At the r2SCAN+rVV10 on r2SCAN geometries level, an extra Al atom in amorphous SiO2 of low density (mean over cells' lowest sites) (remark: not checked against measurements; the glass is a bond-switching model) shows an ε(+1/0) − Ev of 4.03 eV.

According to DD-r2SCAN, a Mo interstitial in m-hafnium oxide (net spin 1 μB at charge +3 and 2 μB at charge +2, in a metastable form at charge +3) has an ε(+3/+2) − Ev of 2.93 eV and an Ec − ε(+3/+2) of 3.65 eV.